1. W3GeSi5 (Cm), (010) surface, 4.6 Å film: GGA-PBEsol work function 4.59 eV
2. AuCu3-type YIn3 (Pm-3m), (111) surface, 8.1 Å film: GGA-PBE work function 3.88 eV
3. monoclinic Ni$_{3}$Se$_{4}$ (001) surface, film thickness 5.3 Å: PW91 work function 5.24 eV
4. Nb$_{2}$W$_{3}$ (010) surface (Fmmm), film thickness 6.8 Å: r²SCAN work function 4.79 eV
5. SbP2 (P21/m), sheet, 1 layer: PBE+D3(BJ) work function 3.98 eV
6. LaAu$_{3}$, (0001) thin film, ca. 7 Å thick: GGA-PBEsol work function 3.77 eV
7. B2 MgAu (Pm-3m), (110) surface, 18.7 Å film: GGA-PBE work function 4.10 eV
8. Sb$_{2}$SeTe$_{2}$, neutral missing antimony atom (v$_\text{Sb}$) in a sheet, 35-site supercell: PBE+D3(BJ) (remark: doubtful) work function 4.86 eV